Cu1 Ga1 Mg2 Se4 (space group No. 121), sulfur incorporated on the selenium sublattice (S_Se), 1/20 substitution
functional: DFT-HSE06
calculated widest gap near the Fermi level: 2.255 eV
calculated gap between filled and empty levels: 2.255 eV

CdI2-type SiS2
functional: HSE06+D3(BJ)
calculated widest gap near the Fermi level: 2.227 eV
calculated gap between filled and empty levels: 2.227 eV